Simulation summary

Formula, Case, Method, Remark, Clamped static relative permittivity perpendicular to the c axis, ε∥(0) for E ∥ c at fixed strain
"GaN (wurtzite), B content 8.33% of cation sites", "(0001) film at -2% biaxial strain, one quasi-random Ga44B4N48 cell", LDA, not checked against measurements, 9.30, 10.78
B-Y co-doped wurtzite AlN with 4.17% B and 4.17% Y on the cation sites, "stress-free, one quasi-random Al44B2Y2N48 cell", r2SCAN+rVV10, -, 8.50, 9.74
Zn-Ti co-doped wurtzite AlN with 12.5% Zn and 12.5% Ti on the cation sites, "stress-free, one quasi-random Al36Zn6Ti6N48 cell", r²SCAN, -, 9.40, 12.04
wurtzite Al0.67Sc0.33N with B on 12.5% of the cation sites, "stress-free, one quasi-random Al26Sc16B6N48 cell", r²SCAN, -, 10.62, 16.46
wurtzite ZnO with Mg on 58.3% of the cation sites, "stress-free, one quasi-random Mg28Zn20O48 cell", LDA, not checked against measurements, 6.65, 7.75
"AlN (wurtzite), In content 8.33% of cation sites", "(0001) film at -2% biaxial strain, one quasi-random Al44In4N48 cell", r2SCAN+rVV10, not checked against measurements, 7.76, 9.12
"GaN (wurtzite), Gd content 8.33% of cation sites", "(0001) film at -2% biaxial strain, one quasi-random Ga44Gd4N48 cell", r2SCAN+rVV10, not checked against measurements, 9.78, 11.21
column-ordered wurtzite AlN with dopants occupying complete c-axis columns (Mg on 25% and Zr on 25% of all cation sites), "stress-free, Al24Mg12Zr12N48 cell", r²SCAN, -, 9.76, 17.07
wurtzite Al0.75Sc0.25N with Hf on 4.17% of the cation sites and C on 4.17% of the anion sites, "stress-free, one quasi-random Al34Sc12Hf2C2N46 cell", HSE06, -, 9.18, 13.57
Zn-Si co-doped wurtzite AlN with 25% Zn and 25% Si on the cation sites, "stress-free, one quasi-random Al24Zn12Si12N48 cell", r2SCAN+rVV10, -, 8.91, 9.86
Mg-Ta co-doped wurtzite AlN with 25% Mg and 12.5% Ta on the cation sites, "(0001) film at 0% biaxial strain, one quasi-random Al30Mg12Ta6N48 cell", r²SCAN, not checked against measurements, 8.89, 11.18
Be-Ti co-doped wurtzite AlN with 16.7% Be and 16.7% Ti on the cation sites, "stress-free, one quasi-random Al32Be8Ti8N48 cell", HSE06, -, 10.18, 13.82